Calculated properties

formula, space group, theory, ρ [g cm⁻³], ΔE vs. competing phases [meV per atom]
actinium manganese platinum oxide (Ac2MnPtO6), "P21/c, No. 14", r2SCAN+U, 9.87, 23